Calculated properties

compound  space group  case  method  remark  result
bare W(110) surface  -  reaction Hf(NMe2)4 → C8H23HfN4* + H* (by C-H scission; Hf(NMe2)4 = tetrakis(dimethylamido)hafnium) at a full inhibitor layer of butanal (bound by butanal → C4H7O* + ½ H2; 4.0 per nm²), surface cell area 1.48 nm²  r²SCAN+rVV10  not checked against measurements; a product has no bond to the surface, and might desorb  reaction energy before product desorption, relative to the separated reactants -0.09 eV
the reaction MoCl* → Mo* + Cl* on Si-terminated tetragonal MoSi2(112)  -  -  RPBE//rev-vdW-DF2  -  forward barrier E_a,fwd, referenced to the adsorbed reactant 1.15 eV
tungsten silicide  I4/mmm  freestanding 1.78 nm (101) film, atomic layers: 18, termination: Si on W (both faces), unrelaxed first interlayer spacing: 0.99 Å, temperature: 300 K, current direction: [010]  DFT (r2SCAN)  not checked against measurements  width-normalized ballistic conductance 8.81 G₀/nm; Sharvin conductance per unit cross section G_Sh/A 0.383 ×10¹⁵ S/m²; ballistic conductance per unit area relative to bulk 2.97; (σ/τ)/(σ/τ)_bulk at equal constant τ 1.64
Hf(OMe)4 adsorbed on 4H-SiC(0001), with one OH on each top Si atom  -  coverage 1.02 per nm², intact  RPBE-D3//r²SCAN+rVV10  not checked against measurements; an idealized termination; counts from the monomer, though the vapour can be largely dimers  adsorption energy, negative when adsorption is favourable -1.30 eV